DFT results

In the lab, CaMoO3 (perovskite type, Pnma) shows a density of 5.171 g/cm³ (X-ray cell volume). CaMoO3 [Pbcm] was studied in r2SCAN+rVV10, where its density equals 5.17 g/cm³, its energy above competing phases equals 43 meV/atom, its cohesive energy equals 6.00 eV/atom and its states at Fermi level equals 0.28 per eV per atom.